First-principles data

Ta2PdC (space group R-3m) by GAM -> electronic density of states near the Fermi level (within about 0.4 eV) 0.558 states/eV per atom